{"compound": "Be2H8MgSr", "space_group": "P-3", "method": "r2SCAN", "CBM effective mass [m₀]": 0.78}
{"compound": "K3O6Sr2Tc", "space_group": "C2/m", "method": "r2SCAN", "CBM effective mass [m₀]": 47.00}